Calculated properties

When ordered Ta<sub>0.5</sub>Nb<sub>0.5</sub>Pt<sub>2</sub> (Cmmm) is calculated with RPA@r²SCAN, the E<sub>mix</sub> (ref. TaPt<sub>2</sub> and NbPt<sub>2</sub>, both I4/mmm) is -0.928 meV atom⁻¹.
When ordered Ta<sub>0.75</sub>Nb<sub>0.25</sub>Pt<sub>2</sub> (Immm) is calculated with HSE06 (remark: doubtful: it includes the strain energy of another functional's geometry), the E<sub>mix</sub> (ref. TaPt<sub>2</sub> and NbPt<sub>2</sub>, both I4/mmm) is -0.229 meV atom⁻¹.